Simulation summary

Within DFT-r2SCAN, the W interstitial in anatase titania is found to have a W–O nearest-neighbour bond length for charge +6 of 1.78 Å, a W–O nearest-neighbour bond length for charge +5 of 1.91 Å, a W–O nearest-neighbour bond length for charge +4 of 1.92 Å and a W–O nearest-neighbour bond length for charge +2 of 1.94 Å.